crystal & space group & case & theory & remark & result & lab value \\
\hline
ordered Cd$_{0.5}$Zn$_{0.5}$Te & No. 25 & under biaxial strain of -2% in the (001) plane & RS-DDH & - & calculated band-gap energy 1.7 eV & - \\
VFe4AlSi2 & R-3m & - & DD-r2SCANH+SOC & - & calculated direct gap E$_{g}$,dir 0.978 eV & - \\
paramontroseite vanadium dioxide & - & - & r²SCAN & without LO-TO splitting & highest phonon wavenumber at q = 0 (without LO–TO splitting) 611 cm⁻¹ & VO2 (low-temperature phase, P21/c): highest zone-centre phonon 710 cm⁻¹ (infrared-active, E perpendicular to a_m, infrared spectroscopy) \\
Ga$_{7}$NP$_{3}$Sb$_{3}$ & No. 160 & - & PET-OMat-S (machine-learned potential) & - & G$_{VRH}$ 17.13 GPa; polycrystalline Young's modulus (Hill) 46.67 GPa; c$_{11}$ 72.79 GPa; c$_{12}$ 57.83 GPa; c$_{13}$ 32.35 GPa; c$_{33}$ 120.2 GPa & - \\
BeZnPb$_{2}$As$_{4}$ & No. 121 & - & GGA-PBEsol & - & density of electronic states g(E) within roughly 0.2 eV on either side of the Fermi level 0.083 states/eV per atom; G$_{VRH}$ 29.24 GPa; polycrystalline Young's modulus (Hill) 75.04 GPa; c$_{11}$ 85.25 GPa; c$_{12}$ 44.97 GPa; c$_{13}$ 44.60 GPa & - \\
MgNa₂SiTe₄ & I4̄2m & using the Na₂MgSiSe₄ cell parameters & vdW-DF2 & without LO-TO splitting & highest phonon wavenumber at q = 0 (without LO–TO splitting) 360 cm⁻¹ & - \\
ScIn$_{2}$N$_{3}$ & No. 164 & under biaxial strain of -2.25% in the (0001) plane & PBEsol0 & - & calculated direct gap E$_{g}$,dir 2.957 eV & - \\
ScAlPAs & No. 160 & - & r2SCAN+D3(BJ)-ATM & - & average electron effective mass 1.65 m0 & - \\